Computed values

PtRh₂Fe₅ (#139) by r2SCAN -> electric field gradient Vzz at Rh 1.26 ×10²¹ V/m², asymmetry parameter η of the Rh EFG tensor 0.00
SrPdPtO6 (P312) by r2SCAN -> formation energy -1.06 eV atom⁻¹
GaAgLa₂Se₅ (#36) by r2SCAN+rVV10 -> formation energy -1.51 eV atom⁻¹
RhNi₂Fe (#139) by r2SCAN -> plasma energy ħω_p 5.39 eV, rms Fermi velocity ⟨v_F²⟩^(1/2) 5.93 ×10⁵ m/s, ρ0λ product 11.3 ×10⁻¹⁶ Ω m², smallest intraband plasma frequency 5.24 eV, largest intraband plasma frequency 5.66 eV, resistivity–mean free path product along the best axis 9.63 ×10⁻¹⁶ Ω m²